Computed values

## orthorhombic IrPtSi$_2$ (space group Pmc2$_1$)
TM results
electronic density of states near the Fermi level (within about 0.2 eV): 0.151 states/eV per atom

## trigonal Cs$_2$La$_2$TeSe$_3$ (space group P3m1), +2% biaxial strain in the (11-20) plane
GGA-PBEsol results
harmonic average of the effective mass of holes over crystal directions: 0.687 mₑ
ΔE vs. the undeformed cell: 5.181 meV/atom
avg. in-plane stress (+ = tension): 1.149 GPa

## C10H10Cl2N2Pd (space group C2/m)
revM06 results
calculated lowest direct band-gap energy E$_{dir}$: 5.892 eV

## Y6In2O (space group Fm-3m)
HSE results
electronic density of states near the Fermi level (within about 0.2 eV): 0.720 states/eV per atom

## rhombohedral Ga$_2$Al$_2$N$_3$P (space group R3m), -0.5% biaxial strain in the (0001) plane
DFT-LDA results
electronic density of states near the Fermi level (within about 0.2 eV): 0.099 states/eV per atom

## V2MoO8 (space group C2)
r²SCAN results
ρ$_{calc}$: 3.822 g/cm3
avg. NN distance r$_{NN}$: 1.716 Å
lattice parameter along the a axis: 7.115 Å
b: 7.901 Å
c-axis lattice parameter: 10.23 Å
conventional-cell β: 100.1 deg

## InAlPSb (space group P21/m), -1% biaxial strain in the (001) plane
SG4 results
electronic density of states near the Fermi level (within about 0.2 eV): 0.332 states/eV per atom

## Pb5MgSe3Te3 (space group P3m1), -4.5% biaxial strain in the (11-20) plane, other dimensions held
HSE results
avg. NN distance r$_{NN}$: 2.934 Å
shortest Pb nearest-neighbour distance: 2.945 Å
longest Pb–neighbour distance in the first coordination sphere: 3.145 Å

## orthorhombic Pb$_3$GeS$_2$Se$_2$ (space group Cmmm)
GGA-PBEsol results
mean atomic volume: 25.4 Å³ per atom

## TiSnPtSe6 (space group P3m1), +1% uniaxial strain along [1-100]
DFT-LDA results
mean atomic volume: 22.0 Å³ per atom

## cubic MoPd$_{12}$ (space group Im$\bar{3}$)
PET-OMat-S (machine-learned potential) results
longitudinal wave speed c$_L$ in a polycrystal: 4.414 km s⁻¹
speed of sound (shear waves, polycrystal): 2.041 km s⁻¹
Debye temperature from elastic constants: 272.6 K

## NbW3Se6Te2 (space group P-6m2), -1.6% uniaxial strain along [1-100]
HSE06+D3(BJ) results
electronic density of states near the Fermi level (within about 0.4 eV): 0.190 states/eV per atom